First-principles data

## interstitial Zn near the interface of amorphous HfO2 on amorphous InGaZn4O7, 7.1 Å into the amorphous InGaZn4O7 from interface 2, bonded to 4 O + 1 Zn at charge +2
TASK results
remark: one site in one model; shallow levels aren't counted
stable charge q between the valence and conduction band edges of a-InGaZn$_4$O$_7$: 2 e